Crystal & Space group & Case & Functional & Remark & Result \\
\hline
monoclinic ordered Sc$_{0.125}$Al$_{0.875}$N & Cm, No. 8 & Sb-on-Al substitution (Sb$_{Al}$), chemically ordered alloy, 2a site, 4 N neighbors, mean bond length 1.91 Å & DFT (r2SCAN) & - & local magnetic moment on the Sb atom in charge state -1, within its PAW sphere 0.15 μB \\
alpha-BeO & - & Sb-on-Be substitution (Sb$_{Be}$) & DFT (r2SCAN) & - & local magnetic moment on the Sb atom in charge state -4, within its PAW sphere 0.31 μB \\
2H-MoSe$_{2}$ & - & Sb-on-Mo substitution (Sb$_{Mo}$) & r²SCAN+rVV10 & the spin is unsure & local magnetic moment on the Sb atom in charge state -2, within its PAW sphere 0.07 μB \\